First-principles data

TaCl5 adsorbate on a bare α-Al2O3(0001) slab (coverage 0.73 per nm², intact) was studied in r2SCAN+rVV10, where its min. d(Ta–O), adsorbate Ta to surface O equals 2.12 Å, its min. d(Cl–Al), adsorbate Cl to surface Al equals 2.19 Å and its maximum adsorption-induced Ta–Cl bond length change equals 0.344 Å.
hydrolytic cleavage of the germanium–oxygen bond of the GeO2 model compound GeCl2(OH)-OGeH3 by H3O⁺ in aqueous acid (3 further explicit waters, etchant at 1 mol/L, associative path) was studied in ωB97M-V/SMD//B3LYP-D4 (remark: this method missed its lab check; in ωB97M-V/SMD it lies below a neighboring minimum, so is no barrier from that side), where its ΔG of TS2 vs. separated reactants (H transfer, 25 °C) equals 44.4 kJ/mol and its ΔG(TS3, H transfer) vs. separated reactants at 25 °C equals 43.8 kJ/mol.
Within PBEsol, Co substituting for Si at the coincidence interface of B20 CoSi(001) with Ti(0001) (one antisite atom per 1.15 nm², matched at 6:15 surface cells, rotated by 0°, Ti strained by 3.4% and -0.5%) (remark: the same calculation in r2SCAN missed its lab check; an idealized interface, with no sites tried inside the Ti; the partner has distorted; a lower structure may exist; the interface was relaxed in a higher electronic state; the conductor would break within itself first) is found to have a per-antisite change in the ideal work of separation (Rice–Wang), CoSi fracture surface, negative if embrittling of 0.33 eV.
Within r2SCAN on r2SCAN+rVV10 geometries, an S atom (in O2S; bonded to 2 O, and to O of the surface) of reacted SO2 (inserted into a surface Si-O bond) on amorphous SiO2 surface at a coverage of 4.1 OH per nm² (coverage 0.69 per nm²) (remark: one small patch, and a learned potential made the glass; the surface is metastable, as it has a lower form; other products may be lower) is found to have a Bader charge on S in the ground state of 2.49 e, a Bader atomic charge q(S) in the core-hole final state, hole charge counted of 2.04 e and an adsorbate's uptake of Bader electrons in response to core ionisation (overstates the charge transfer) of 0.58.
Within B2GP-PLYP-D3(BJ)//ωB97X-D3(BJ), the gas-phase ion-pair formation e⁻ + CuCp(OH2) → Cu(OH2)⁺ + Cp⁻ + e⁻ (remark: not checked against measurements) is found to have a thermochemical threshold at 0 K of 7.45 eV.
the isolated neutral Sc–As diatomic system (lowest electronic state found, relative to the separate atoms) was studied in scalar-relativistic ωB97M-V (remark: not checked against measurements), where its interatomic potential at 1.2 Å equals 46.77 eV, its interatomic potential at 1.3 Å equals 30.51 eV, its interatomic potential at 1.4 Å equals 19.81 eV, its interatomic potential at 1.5 Å equals 12.50 eV, its interatomic potential at 1.6 Å equals 7.584 eV and its interatomic potential at 1.8 Å equals 1.644 eV.
Within PBEsol on rescaled r2SCAN geometries, a free-standing 1.24 nm diameter [0001] nanowire of hexagonal Os (No. 194) (37 atoms per repeat, 300 K, current along the wire) (remark: not checked against measurements; functionals differ widely on its moments; the k-mesh may miscount a channel) is found to have a ballistic conductance for a Fermi level shift of -0.2 eV of 16.0 G₀, a ballistic conductance for a Fermi level shift of -0.1 eV of 14.3 G₀, a ballistic conductance for a Fermi level shift of +0.1 eV of 14.9 G₀ and a ballistic conductance for a Fermi level shift of +0.2 eV of 14.0 G₀.
N on O's site next to Ta on Hf's site in monoclinic HfO2 (P21/c) (charge 0, at a 4-fold site of O, C1 symmetry) was studied in r²SCAN, where its nitrogen–tantalum bond distance in the defect center equals 1.976 Å and its net spin magnetic moment equals 0 μB.
the isolated neutral Mn–Ge diatomic system (lowest electronic state found) was studied in scalar-relativistic r2SCAN, where its energy of the next electron configuration found above the lowest at 2.2 Å separation equals 0.67 eV.
An In atom (with a share of the trapped electrons; neighbours O at 2.15 and 2.55 Å; H at 2.34 Å; nearest metal Zn at 2.95 Å; 2.34 Å from the defect) at an O vacancy holding one H (charge -1; as H on metal; the missing O was bonded to 1 In, 1 Ga and 1 Zn; nearest metals In at 2.2 Å, In at 2.6 Å, Ga at 3.3 Å, Zn at 3.6 Å and Ga at 3.8 Å) in amorphous phase of In-Ga-Zn-O with 2:1:1 cation stoichiometry was studied in r²SCAN (remark: a learned potential made the glass; it may ionize in a larger cell; metals trap two of the electrons, and in HSE06 such forms are almost never as stable as charge +1; includes a lasting rearrangement of the glass), where its number of s electrons gained within the atom's sphere on introducing the defect equals 0.42.
Cr replacing Mg (Cr_Mg) in MgAl2O4 spinel (No. 227) was studied in r2SCAN with HSE06 band edges (remark: such peaks were too low in GaN; this method missed its lab check on levels), where its luminescence band maximum for radiative capture of a hole by the defect with charge 0 equals 2.86 eV.
Within transition-state theory on r2SCAN+rVV10, the reaction Ta(NMe2)5 → Ta(NMe2)4* + NMe2* (Ta(NMe2)5 = pentakis(dimethylamido)tantalum) at a full inhibitor layer of acetic acid (bound by AcOH → C2H3O2* + ½ H2; 6.7 per nm²) on clean copper (111) surface (1.48 nm² cell, gas at 10 Pa) (remark: not checked against measurements; a product has no bond to the surface, and might desorb; a surface atom is drawn up, over an unknown barrier; from a constrained structure, not a true saddle; the inhibitors move aside, over an unknown barrier; the product can fall back, so it assumes a further step that takes 1 s; with estimated vibrations) is found to have a log10 of net reaction events per site per second at 150 °C, disregarding competing reactions of -39.0, a log10 of net reaction events per site per second at 250 °C, disregarding competing reactions of -34.5 and a log10 of net reaction events per site per second at 350 °C, disregarding competing reactions of -31.3.
Within r2SCAN+rVV10, w-Al0.67Sc0.33N:B with B at 16.7% of cation sites ((0001) film at +1% biaxial strain, one quasi-random Al24Sc16B8N48 cell, uniform polarization reversal through the layered hexagonal structure) (remark: not checked against measurements) is found to have a transition-state energy for polarization switching, relative to the initial polar state of 220.9 meV per formula unit and an energy of the switched state referenced to the as-built state, dopants staying on the same sites of 62.0 meV per formula unit.
Within r2SCAN+rVV10, initially clean Ge(100)-p(2×2) with buckled dimers after adsorption of 3.1 HF molecules per nm² (1.28 nm² cell) is found to have a Q_Bader (mean) of added H bound to 1 Ge of -0.26 e and a mean bonded H-Ge interatomic distance, added H attached to 1 Ge of 1.530 Å.
Within r2SCAN+rVV10, free-standing defect-free h-BN monolayer with one Ti adatom, at 2% biaxial tensile strain (where it lands, in a periodic sheet of 72 atoms) is found to have an ε_HOMO relative to E_vac on the atom's side of -3.29 eV and a LUMO energy relative to the vacuum level on the atom's side of -1.88 eV.
Within HSE06 on r2SCAN geometries, an O atom (bonded to 2 In and 2 Ga at 1.91 to 2.55 Å) in amorphous In-Ga-Zn oxide (In:Ga:Zn = 1:3:2) (defect-free, quenched sample 3) (remark: such values missed their lab check; a learned potential made the glass) is found to have a ¹⁷O C_Q of 4.01 MHz.